{"compound": "orthorhombic Ag3Al2Au3GaY3", "space_group": "Imm2, #44", "system": "[001] axis strained by +3.6%, remaining dimensions unchanged", "method": "r²SCAN", "density of states within about 0.4 eV of the Fermi energy [states/eV per atom]": 0.362, "energy difference ΔE with respect to the unstrained lattice [meV atom⁻¹]": 8.914, "σ (uniaxial, tension positive) [GPa]": 3.801}
{"compound": "BaAuSb", "space_group": "I41md", "method": "MS-PBEl", "density of states within about 0.4 eV of the Fermi energy [states/eV per atom]": 0.249}